{"compound": "a single Ta adatom at an A step (with a square microfacet) of Ir(111)", "method": "transition-state theory on r2SCAN+rVV10", "remark": "this method missed its lab check on barriers", "terrace hopping rate per path at 25 °C [s⁻¹]": 480, "terrace hopping rate per path at 100 °C [s⁻¹]": 43000, "terrace hopping rate per path at 250 °C [s⁻¹]": 7.4e+06, "terrace hopping rate per path at 400 °C [s⁻¹]": 1.3e+08}
{"compound": "adsorbed Ti monomer at a type-B step (triangular microfacet) on Pt(111)", "method": "transition-state theory on PBEsol", "remark": "the same calculation in r2SCAN+rVV10 missed its lab check on barriers; the adatom is metastable, as it's lower once it enters or rearranges the surface", "terrace hopping rate per path at 25 °C [s⁻¹]": 2e+08, "terrace hopping rate per path at 100 °C [s⁻¹]": 1.5e+09, "terrace hopping rate per path at 250 °C [s⁻¹]": 1.4e+10, "terrace hopping rate per path at 400 °C [s⁻¹]": 4.9e+10}